Calculated properties

Ba$_{2}$Te$_{2}$SeS$_{3}$ [Amm2] by DFT (LDA) (remark: doubtful: it includes the strain energy of another functional's geometry) => BaTeSe$_{2}$–BaTeS$_{2}$ mixing energy (P4mm endmembers as reference) 7.052 meV/atom